First-principles data

PBEsol+DMFT gives Re at the Mn position in tetragonal MnNi₅Sb (space group P4/mmm, tetragonal) (1 in every 4 substituted) a largest local d moment surviving at long times in the paramagnet of 3.553 μB and a max. d-shell μ_inst of 3.703 μB.
PBEsol+DMFT gives trigonal RhPt₂Ga₂ (space group P-3m1, trigonal) a largest local d moment surviving at long times in the paramagnet of 0.013 μB, a max. d-shell μ_inst of 1.145 μB and a quasiparticle mass renormalisation of 1.049.
PBEsol+DMFT gives tetragonal PtPd₄Ni₄ (space group I4/mmm, tetragonal) a largest local d moment surviving at long times in the paramagnet of 0.568 μB and a max. d-shell μ_inst of 1.058 μB.
PBEsol+DMFT predicts that tetragonal MnPt₅P (space group P4/mmm, tetragonal) has a largest local d moment surviving at long times in the paramagnet of 4.118 μB and a max. d-shell μ_inst of 4.202 μB.
PBEsol+DMFT predicts that tetragonal BaMnPF (space group P4/nmm, tetragonal) has a largest local d moment surviving at long times in the paramagnet of 2.153 μB and a max. d-shell μ_inst of 2.768 μB.
PBEsol+DMFT predicts that trigonal BaLaNi₂As₂ (space group P-3m1, trigonal) has a largest local d moment surviving at long times in the paramagnet of 0.102 μB, a max. d-shell μ_inst of 0.969 μB and a quasiparticle mass renormalisation of 1.364.
PBEsol+DMFT gives rhombohedral FeCo₂ (space group R3m, rhombohedral) a largest local d moment surviving at long times in the paramagnet of 2.414 μB and a max. d-shell μ_inst of 2.713 μB.
PBEsol+DMFT gives the tetragonal Fe₃Co₂Pd (110) surface (space group P4/mmm, tetragonal) (7.7-Å-thick slab) a largest local d moment surviving at long times in the paramagnet of 2.830 μB and a max. d-shell μ_inst of 2.949 μB.